Computed values

According to r2SCAN, ZnMoNb6 (I4/mmm, #139) has a reflectance at a wavelength of 450 nm of 59 %, a reflectance at a wavelength of 550 nm of 63 %, a reflectance at a wavelength of 633 nm of 71 % and a reflectance at a wavelength of 650 nm of 71 %.
According to r2SCAN, Ba2Zn3Ga5 (P-4m2) has a reflectance at a wavelength of 450 nm of 56 %, a reflectance at a wavelength of 550 nm of 58 %, a reflectance at a wavelength of 633 nm of 59 % and a reflectance at a wavelength of 650 nm of 60 %.
According to r2SCAN, Sc3Ru2PdIn3 (P-62m) has a reflectance at a wavelength of 450 nm of 52 %, a reflectance at a wavelength of 550 nm of 49 %, a reflectance at a wavelength of 633 nm of 50 % and a reflectance at a wavelength of 650 nm of 50 %.
At the r2SCAN level, Hf2IrSi2 (Immm) shows a reflectance at a wavelength of 450 nm of 45 %, a reflectance at a wavelength of 550 nm of 46 %, a reflectance at a wavelength of 633 nm of 51 % and a reflectance at a wavelength of 650 nm of 52 %.
At the r2SCAN level, ZnSc6P2 (P-62m, #189) shows a reflectance at a wavelength of 450 nm of 33 %, a reflectance at a wavelength of 550 nm of 43 %, a reflectance at a wavelength of 633 nm of 53 % and a reflectance at a wavelength of 650 nm of 54 %.
According to r2SCAN+rVV10, AgTeBr4 (Cccm, #66) has a reflectance at a wavelength of 450 nm of 30 %, a reflectance at a wavelength of 550 nm of 40 %, a reflectance at a wavelength of 633 nm of 50 % and a reflectance at a wavelength of 650 nm of 52 %.
According to r2SCAN, Ag3Pd2 (P21/m, #11) has a reflectance at a wavelength of 450 nm of 55 %, a reflectance at a wavelength of 550 nm of 60 %, a reflectance at a wavelength of 633 nm of 62 % and a reflectance at a wavelength of 650 nm of 62 %.
According to r2SCAN, PdMg5 (Pmma, #51) has a reflectance at a wavelength of 450 nm of 81 %, a reflectance at a wavelength of 550 nm of 83 %, a reflectance at a wavelength of 633 nm of 84 % and a reflectance at a wavelength of 650 nm of 84 %.
At the r2SCAN level, WMo2Ga8 (C2/m) shows a reflectance at a wavelength of 450 nm of 52 %, a reflectance at a wavelength of 550 nm of 52 %, a reflectance at a wavelength of 633 nm of 51 % and a reflectance at a wavelength of 650 nm of 50 %.
According to r2SCAN, PtIrMgSc (F-43m, #216) has a reflectance at a wavelength of 450 nm of 46 %, a reflectance at a wavelength of 550 nm of 60 %, a reflectance at a wavelength of 633 nm of 67 % and a reflectance at a wavelength of 650 nm of 69 %.
At the r2SCAN level, IrMoZr2 (Fm-3m, #225) shows a reflectance at a wavelength of 450 nm of 58 %, a reflectance at a wavelength of 550 nm of 50 %, a reflectance at a wavelength of 633 nm of 56 % and a reflectance at a wavelength of 650 nm of 57 %.
At the r2SCAN level, Mg2Pd3Ag (Cmmm) shows a reflectance at a wavelength of 450 nm of 55 %, a reflectance at a wavelength of 550 nm of 58 %, a reflectance at a wavelength of 633 nm of 62 % and a reflectance at a wavelength of 650 nm of 63 %.
According to r2SCAN, AlAg7 (P4/mmm, #123) has a reflectance at a wavelength of 450 nm of 61 %, a reflectance at a wavelength of 550 nm of 90 %, a reflectance at a wavelength of 633 nm of 92 % and a reflectance at a wavelength of 650 nm of 92 %.
According to r2SCAN, Sn3Ag3Sc2 (Pmmm, #47) has a reflectance at a wavelength of 450 nm of 57 %, a reflectance at a wavelength of 550 nm of 60 %, a reflectance at a wavelength of 633 nm of 62 % and a reflectance at a wavelength of 650 nm of 62 %.
At the r2SCAN level, AgGaSn (Cm) shows a reflectance at a wavelength of 450 nm of 79 %, a reflectance at a wavelength of 550 nm of 79 %, a reflectance at a wavelength of 633 nm of 80 % and a reflectance at a wavelength of 650 nm of 80 %.
According to r2SCAN, CuPtHf2 (P21/m, #11) has a reflectance at a wavelength of 450 nm of 41 %, a reflectance at a wavelength of 550 nm of 52 %, a reflectance at a wavelength of 633 nm of 57 % and a reflectance at a wavelength of 650 nm of 57 %.